Computed values

baddeleyite-type hafnium oxide, interstitial hydrogen neighboring interstitial nitrogen, charge -1, spin 1/2, about C1 symmetry, nucleus: O with 3 Hf at 2.03 to 2.06 Å, 4.36 Å from the atom with the most spin by HSE06 hybrid DFT (remark: this charge is never the stable one) → smallest-magnitude principal value of the ¹⁷O hyperfine tensor -5.79 MHz, oxygen-17 hyperfine interaction tensor eigenvalue with the middle absolute value -5.91 MHz, ¹⁷O principal hyperfine coupling constant (largest in magnitude) -17.1 MHz, A_iso^core(¹⁷O) 2.92 MHz